First-principles data

PBEsol on HSE06 geometries run on 4H-silicon carbide [P63mc, #186], complex formed by Al incorporated on the Si sublattice and the O interstitial, 4H polytype, charge 0, spin 1/2, on the quasi-cubic site of Si, about Cs symmetry, nucleus: C with 3 Si at 1.86 to 1.88 Å and 1 Al at 1.97 Å, 3.07 Å from the atom with the most spin finished: A_iso(¹³C) = 30.4 MHz, dipolar ¹³C hyperfine coupling constant T (A∥ = a_iso + 2T) = 6.00 MHz, local spin population from Voronoi analysis = 0.062 electrons
DFT-HSE06 run on cubic carbon [Fd-3m, #227], substitutional Cl, charge +1, spin 1, about C2v symmetry, nucleus: C with 4 C at 1.52 to 1.55 Å, 2.25 Å from the atom with the most spin, mean of 4 alike finished: A_iso(¹³C) = 17.6 MHz, dipolar ¹³C hyperfine coupling constant T (A∥ = a_iso + 2T) = 1.57 MHz, local spin population from Voronoi analysis = 0.029 electrons, Ns↑ − Ns↓ in the atom's PAW sphere = 0.005 electrons, integrated p spin density inside the atomic PAW sphere = 0.012 electrons